Simulation summary

With HSE06, we obtain for Zr on Hf's site next to interstitial H in HfO2 [Pca21] a total spin moment for q = +1 of 0 μB and a total spin moment for q = -1 of 0 μB.
Calculations on a nearest-neighbor Zn_{Ga}–Be_{Ga} pair in gallium nitride (GaN) with HSE06 yield a total spin moment for q = -1 of 1 μB and a total spin moment for q = -2 of 0 μB.